Al2AgPS6 (Fdd2, no. 43)
functional: HSE
calculated minimum direct band gap: 3.74 eV
calculated energy gap including spin-orbit interaction: 3.51 eV
crystal density: 2.81 g/cm³
energy relative to the most stable decomposition products: 45 meV atom⁻¹

V2Ta3AgO13 (R-3c, no. 167)
functional: HSE
calculated minimum direct band gap: 3.68 eV